Computed values

## perovskite-type SrHfO<sub>3</sub>, (001) film at +2% biaxial strain, space group Pnma, pseudocubic axes a ≤ b, single domain at 0 K and fixed strain
r2SCAN+rVV10 with its own Born charges and ε∞ results
remark: not checked against measurements
static dielectric tensor component ε<sub>aa</sub>: 37.3
static dielectric tensor component ε<sub>bb</sub>: 37.3
static ε<sub>r</sub> along c: 25.0

## rocksalt BeO, stress-free, space group Fm-3m, pseudocubic axes a ≤ b ≤ c, single domain at 0 K and fixed strain
LDA results
remark: this method missed its lab check; the rock-salt cell is probably only metastable; the soft mode is very sensitive to the pseudopotentials
static dielectric tensor component ε<sub>aa</sub>: 232
static dielectric tensor component ε<sub>bb</sub>: 232
static ε<sub>r</sub> along c: 232

## periodic (001) heterostructure of rutile-structured TiO<sub>2</sub> and HfO<sub>2</sub>, 1 and 1 cation planes in turn, stress-free, space group Cmm2, the ideal rutile cell's axes a ≤ b, single domain at 0 K and fixed strain
r2SCAN+rVV10 with its own Born charges and ε∞ results
remark: this method missed its lab check; the cell is polar, so this may be a frozen ferroelectric's response; undoped rutile TiO2 comes out much too soft
static dielectric tensor component ε<sub>aa</sub>: 34.6
static dielectric tensor component ε<sub>bb</sub>: 34.6
static ε<sub>r</sub> along c: 28.6

## Ruddlesden-Popper Ba2HfO4, (001) film at +2% biaxial strain, space group I4/mmm, the ideal Ruddlesden-Popper cell's axes a ≤ b, single domain at 0 K and fixed strain
r2SCAN+rVV10 with its own Born charges and ε∞ results
remark: not checked against measurements; functionals give different space groups
static dielectric tensor component ε<sub>aa</sub>: 49.9
static dielectric tensor component ε<sub>bb</sub>: 49.9
static ε<sub>r</sub> along c: 16.3

## Ruddlesden-Popper Ba3Sn2O7, stress-free, space group I4/mmm, the ideal Ruddlesden-Popper cell's axes a ≤ b, single domain at 0 K and fixed strain
r2SCAN+rVV10 with PBEsol's Born charges and ε∞ results
static dielectric tensor component ε<sub>aa</sub>: 18.6
static dielectric tensor component ε<sub>bb</sub>: 18.6
static ε<sub>r</sub> along c: 14.1

## perovskite-type PbSnO<sub>3</sub>, stress-free, space group R3c, pseudocubic axes a ≤ b ≤ c, single domain at 0 K and fixed strain
r2SCAN+rVV10 with PBEsol's Born charges and ε∞ results
remark: not checked against measurements; the cell is polar, so this may be a frozen ferroelectric's response
static dielectric tensor component ε<sub>aa</sub>: 66.2
static dielectric tensor component ε<sub>bb</sub>: 65.8
static ε<sub>r</sub> along c: 65.8

## RP Sr<sub>2</sub>SnO<sub>4</sub>, stress-free, space group P42/ncm, the ideal Ruddlesden-Popper cell's axes a ≤ b, single domain at 0 K and fixed strain
LDA results
static dielectric tensor component ε<sub>aa</sub>: 15.5
static dielectric tensor component ε<sub>bb</sub>: 15.5
static ε<sub>r</sub> along c: 11.3

## perovskite-type YScO<sub>3</sub>, stress-free, space group Pnma, pseudocubic axes a ≤ b ≤ c, single domain at 0 K and fixed strain
r2SCAN+rVV10 with PBEsol's Born charges and ε∞ results
static dielectric tensor component ε<sub>aa</sub>: 22.6
static dielectric tensor component ε<sub>bb</sub>: 22.6
static ε<sub>r</sub> along c: 32.5